Calculated properties

Calculations on NiSiV (Pnma) with DFT-r2SCAN yield a maximum local magnetic moment of 1.33 μB, a saturation magnetization of 0.00 T, a spin polarization ratio at the Fermi energy (absolute value) of 0.00 % and a magnetic energy difference ΔE = E$_{other}$ − E$_{FM}$ (lowest-energy other order) of -40 meV per magnetic atom.
With r2SCAN+rVV10, we obtain for K2La5In2Te6 (R-3m) a cell volume per atom of 36.0 Å3/atom.
With r2SCAN+rVV10, we obtain for CuAu₂TaTe₄ (P4̄2m, no. 111) a compression modulus of 35 GPa.
With DFT-r2SCAN, we obtain for Al$_{3}$Co$_{3}$La (P4/nmm) a calculated density of 6.10 g/cm3, an energy relative to the most stable decomposition products of 61 meV atom⁻¹ and a cohesive energy (E$_{coh}$) of 4.53 eV atom⁻¹.